First-principles data

Within PBEsol + dilute-defect thermodynamics with r2SCAN vibrations, Al on Ni's site paired with interstitial Ni in Ni5Al3 (Cmmm) (lowest such form found, with the a axis shorter than b) (remark: not checked against measurements) is found to have a log10 of the equilibrium concentration per lattice site at 400 °C (stoichiometric crystal) of -26.6, a log10 of the equilibrium concentration per lattice site at 400 °C (0.2 at.% excess Al) of -25.8 and a log10 of the equilibrium concentration per lattice site at 400 °C (0.2 at.% excess Ni) of -27.4.
Within RPBE + dilute-defect thermodynamics with r2SCAN vibrations, Va_Si in pentamolybdenum trisilicide (Mo₅Si₃) (I4/mcm) (site of multiplicity 8 and symmetry m.2m) (remark: the same calculation in r2SCAN missed its lab check on diffusion in compounds) is found to have a log10 of the equilibrium concentration per lattice site at 400 °C (stoichiometric crystal) of -14.8, a log10 of the equilibrium concentration per lattice site at 400 °C (0.2 at.% excess Mo) of -11.5 and a log10 of the equilibrium concentration per lattice site at 400 °C (0.2 at.% excess Si) of -18.8.
Al vacancy in PtAl (P213) was studied in PBEsol + dilute-defect thermodynamics with r2SCAN vibrations (remark: the same calculation in r2SCAN missed its lab check on diffusion in compounds), where its log10 of the equilibrium concentration per lattice site at 400 °C (stoichiometric crystal) equals -13.4, its log10 of the equilibrium concentration per lattice site at 400 °C (0.2 at.% excess Al) equals -19.6 and its log10 of the equilibrium concentration per lattice site at 400 °C (0.2 at.% excess Pt) equals -9.1.
Hfᵢ in Al₃Hf (I4/mmm) (in an open site, not as a dumbbell, lowest such form found, D022 structure) was studied in PBEsol + dilute-defect thermodynamics with r2SCAN vibrations (remark: not checked against measurements), where its log10 of the equilibrium concentration per lattice site at 400 °C (stoichiometric crystal) equals -28.5, its log10 of the equilibrium concentration per lattice site at 400 °C (0.2 at.% excess Al) equals -36.1 and its log10 of the equilibrium concentration per lattice site at 400 °C (0.2 at.% excess Hf) equals -23.9.
Within PBEsol + dilute-defect thermodynamics with r2SCAN vibrations, Alᵢ in Al₅Mo (R-3c) (Al-Al dumbbell on Al's site, lowest such form found) (remark: not checked against measurements) is found to have a log10 of the equilibrium concentration per lattice site at 400 °C (stoichiometric crystal) of -30.4, a log10 of the equilibrium concentration per lattice site at 400 °C (0.2 at.% excess Al) of -29.7 and a log10 of the equilibrium concentration per lattice site at 400 °C (0.2 at.% excess Mo) of -32.4.
Within r2SCAN + dilute-defect thermodynamics with r2SCAN vibrations, Wᵢ in tungsten (W) (Im-3m) (W-W dumbbell on W's site, oriented about ⟨1-22⟩) (remark: not checked against measurements) is found to have a log10 of the equilibrium concentration per lattice site at 400 °C of -74.2.
Within RPBE + dilute-defect thermodynamics with r2SCAN vibrations, Zr on Si's site paired with interstitial Si in ZrSi2 (Cmcm) (lowest such form found) (remark: not checked against measurements) is found to have a log10 of the equilibrium concentration per lattice site at 400 °C (stoichiometric crystal) of -40.1, a log10 of the equilibrium concentration per lattice site at 400 °C (0.2 at.% excess Si) of -45.1 and a log10 of the equilibrium concentration per lattice site at 400 °C (0.2 at.% excess Zr) of -29.8.